{"compound": "CaLa2Si2", "space_group": "No. 127", "method": "r2SCAN meta-GGA", "400–700 nm absorption cross section per volume of a sphere in water in the small-particle limit [μm²/μm³]": 16, "700–1350 nm absorption cross section per volume of a sphere in water in the small-particle limit [μm²/μm³]": 3.5}
{"compound": "Pt6SnBi", "space_group": "No. 123", "method": "r2SCAN meta-GGA", "400–700 nm absorption cross section per volume of a sphere in water in the small-particle limit [μm²/μm³]": 8.9, "700–1350 nm absorption cross section per volume of a sphere in water in the small-particle limit [μm²/μm³]": 2.8}
{"compound": "Ba5SnI4", "space_group": "I4/m", "method": "r²SCAN+rVV10", "400–700 nm absorption cross section per volume of a sphere in water in the small-particle limit [μm²/μm³]": 23, "700–1350 nm absorption cross section per volume of a sphere in water in the small-particle limit [μm²/μm³]": 17}
{"compound": "Ba5Ge2Si", "space_group": "I4/mcm", "method": "r2SCAN meta-GGA", "400–700 nm absorption cross section per volume of a sphere in water in the small-particle limit [μm²/μm³]": 18, "700–1350 nm absorption cross section per volume of a sphere in water in the small-particle limit [μm²/μm³]": 4.9}
{"compound": "ScNiRuSi2", "space_group": "No. 119", "method": "r2SCAN meta-GGA", "400–700 nm absorption cross section per volume of a sphere in water in the small-particle limit [μm²/μm³]": 19, "700–1350 nm absorption cross section per volume of a sphere in water in the small-particle limit [μm²/μm³]": 5.1}
{"compound": "ordered Hf2BiSb0.5As0.5", "space_group": "No. 164", "method": "r2SCAN meta-GGA", "400–700 nm absorption cross section per volume of a sphere in water in the small-particle limit [μm²/μm³]": 12, "700–1350 nm absorption cross section per volume of a sphere in water in the small-particle limit [μm²/μm³]": 5.8}
{"compound": "SrPdCuSb2", "space_group": "No. 129", "method": "r2SCAN meta-GGA", "400–700 nm absorption cross section per volume of a sphere in water in the small-particle limit [μm²/μm³]": 24, "700–1350 nm absorption cross section per volume of a sphere in water in the small-particle limit [μm²/μm³]": 7.2}
{"compound": "L12 Ni3Ge", "method": "r2SCAN meta-GGA", "400–700 nm absorption cross section per volume of a sphere in water in the small-particle limit [μm²/μm³]": 17, "700–1350 nm absorption cross section per volume of a sphere in water in the small-particle limit [μm²/μm³]": 2.1}
{"compound": "TaNbMoMn", "space_group": "No. 216", "method": "r2SCAN meta-GGA", "400–700 nm absorption cross section per volume of a sphere in water in the small-particle limit [μm²/μm³]": 8.3, "700–1350 nm absorption cross section per volume of a sphere in water in the small-particle limit [μm²/μm³]": 4.6}
{"compound": "Hf2V3Ru", "space_group": "No. 194", "method": "r2SCAN meta-GGA", "400–700 nm absorption cross section per volume of a sphere in water in the small-particle limit [μm²/μm³]": 12, "700–1350 nm absorption cross section per volume of a sphere in water in the small-particle limit [μm²/μm³]": 2.9}
{"compound": "Ti4N", "space_group": "No. 221", "method": "r2SCAN meta-GGA", "400–700 nm absorption cross section per volume of a sphere in water in the small-particle limit [μm²/μm³]": 13, "700–1350 nm absorption cross section per volume of a sphere in water in the small-particle limit [μm²/μm³]": 5.5}
{"compound": "Mg4Ag3Bi", "space_group": "No. 166", "method": "r2SCAN meta-GGA", "400–700 nm absorption cross section per volume of a sphere in water in the small-particle limit [μm²/μm³]": 14, "700–1350 nm absorption cross section per volume of a sphere in water in the small-particle limit [μm²/μm³]": 4.2}